Calculated properties

RPBE gives the fcc Au(111) / bcc Mo(110) junction (listed from the bottom up, matched at 14:15 surface cells, strained by up to 1%, close-packed rows parallel) (remark: the same calculation in r2SCAN missed its lab check; an idealized interface) an adhesion work of Mo atop Au of 2.46 J/m^2. RPBE predicts that the bcc Ta(110) / L12 Al3Sc(111) junction (sequence from the lowest layer up, 23:6 near-coincidence of surface cells, strains within 1.9%, 9° rotation between one crystal's close-packed rows and the next's) (remark: the same calculation in r2SCAN missed its lab check; an idealized interface) has a W_ad (Al3Sc on Ta) of 2.72 J/m^2. RPBE gives the MnP-type NiSi(010) / 4 atomic planes of bcc Ta(110) / bcc W(110) junction (written from the bottom layer up, lattice-matched with 3:11:12 surface cells, strains up to 0.9%, close-packed rows misoriented by 7° at the lower interface and 29° at the upper) (remark: the same calculation in r2SCAN missed its lab check; an idealized interface; a lower structure may exist) a work of adhesion (between the lower NiSi and the Ta) of 3.52 J/m² and an adhesion energy per unit area between the Ta and the upper W of 4.38 J/m^2. DFT (PBEsol) gives the coincidence interface of Cu(111) with β-Si3N4(0001) (coincidence-site match of 9:1 surface cells, θ = 0°, Si3N4 strain -0.3%, -0.3%) (remark: the same calculation in r2SCAN missed its lab check; an idealized interface) a work of adhesion of the interface of 2.28 J/m^2 and an ideal work of separation, with no transfer of interfacial atoms between the faces of 2.88 J/m^2. DFT (r2SCAN) predicts that the bcc Mo(110) / 9 atomic planes of O-terminated monoclinic MoO2(010) / bcc W(110) junction (written from the bottom layer up, lattice-matched with 12:3:12 surface cells, strains up to 3.8%, close-packed rows misoriented by 12° at the lower interface and 12° at the upper) (remark: this method missed its lab check; an idealized interface; a layer is distorted or partly rebuilt; a lower structure may exist) has a W_a(MoO2 on bottom Mo) of 3.10 J/m^2 and a work of adhesion W_ad of the interface between MoO2 and the top W layer of 3.19 J/m^2. DFT (PBEsol) gives the N-terminated rock-salt TaN(111) / CsCl-type NiAl(110) junction (listed from the bottom up, matched at 11:8 surface cells, strained by up to 1.8%, each crystal's close-packed rows turned from the last one's by 8°) (remark: the same calculation in r2SCAN missed its lab check; an idealized interface) an adhesion work W_a of NiAl on underlying TaN of 1.57 J/m^2. DFT (r2SCAN) predicts that the CsCl-type RhAl(110) / CsCl-type IrAl(110) junction (ordered bottom → top, strained ≤0.3%, close-packed directions in parallel) (remark: this method missed its lab check; an idealized interface) has an adhesion work W_a of IrAl on underlying RhAl of 4.12 J/m^2. RPBE predicts that the fcc Rh(111) / 1 atomic plane of bcc W(110) / fcc Rh(111) junction (lowest layer named first, shared in-plane supercell holding 6:5:6 surface cells, peak strain 2.6%, angle between close-packed rows across the lower interface 19°, across the upper 19°, metal on the two sides in twinned orientations) (remark: the same calculation in r2SCAN missed its lab check; an idealized interface; a layer is distorted or partly rebuilt) has an adhesion energy per unit area between the W and the upper Rh of 5.23 J/m^2. DFT (r2SCAN) predicts that the interface between fcc Rh(111) and CsCl-type IrAl(110) (from bottom to top, 10:5 cell coincidence, strain no more than 2.7%, close-packed rows aligned) (remark: this method missed its lab check; an idealized interface; it has moments that may be an artifact) has a W_ad (IrAl on Rh) of 3.99 J/m^2. rev-vdW-DF2 predicts that the C54 TiSi2(001) / one sheet of graphene / bcc Mo(110) junction (listed from the bottom up, matched at 7:28:21 surface cells, strained by up to 2.9%, each crystal's close-packed rows turned from the last one's by 7° then 4°, with a the shortest axis and c the longest, taking the sheet's zigzag rows) (remark: the same calculation in r2SCAN missed its lab check; an idealized interface) has a work of adhesion (between the lower TiSi2 and the graphene) of 0.63 J/m² and a work of adhesion (between the graphene and the upper Mo) of 1.07 J/m². RPBE predicts that the bcc Mo(110) / 4 atomic planes of bcc Ta(110) / CsCl-type NiAl(110) junction (written from the bottom layer up, lattice-matched with 6:6:4 surface cells, strains up to 2.4%, close-packed rows misoriented by 0° at the lower interface and 16° at the upper) (remark: the same calculation in r2SCAN missed its lab check; an idealized interface; a layer is distorted or partly rebuilt) has a work of adhesion (between the lower Mo and the Ta) of 5.19 J/m² and a W_adh between Ta and the upper NiAl slab of 3.10 J/m^2. DFT (PBEsol) gives the Mo-terminated A15 Mo3Si(001) / 4 atomic planes of hcp Ru(0001) / Mo-terminated A15 Mo3Si(001) junction (written from the bottom layer up, lattice-matched with 4:15:4 surface cells, strains up to 1.4%, close-packed rows misoriented by 14° at the lower interface and 14° at the upper) (remark: the same calculation in r2SCAN missed its lab check; an idealized interface) a W_adh between Ru and the upper Mo3Si slab of 3.97 J/m^2. RPBE predicts that the coincidence interface of Ru(0001) with Si-terminated 3C-SiC(111) (coincidence-site match of 4:3 surface cells, θ = 30°, SiC strain 1.4%, 1.4%) (remark: the same calculation in r2SCAN missed its lab check; an idealized interface) has a work of adhesion of the interface of 3.58 J/m^2. DFT (PBEsol) gives the interface of fcc Cu(111) with overlying hcp Ru(0001) (sequence from the lowest layer up, 13:12 near-coincidence of surface cells, strains within 1.4%, 16° rotation between one crystal's close-packed rows and the next's) (remark: the same calculation in r2SCAN missed its lab check; an idealized interface) an adhesion work of Ru atop Cu of 3.56 J/m^2. DFT (r2SCAN) predicts that fcc copper(111) / fcc rhodium(111) (3 small configurations sampled and the lowest in energy kept, lower crystal first, 2D unit cells matched 13:12, largest strain 1.1%, 16° between the crystals' close-packed rows, about 25% of each interface plane's atoms randomly swapped with the other's) (remark: this method missed its lab check; the mixing is imposed, and needn't be stable; it has moments that may be an artifact) has a work of adhesion W_ad of the Cu (lower)/Rh (upper) interface, including the energy of unmixing of 3.15 J/m^2. r²SCAN+rVV10 predicts that Ru(0001) under a methylated silica monolayer that faces it with 4 methyl groups per Si8O12 cell (low-k dielectric model) (remark: not checked against measurements; an idealized interface) has a work of adhesion of the interface of 0.221 J/m^2.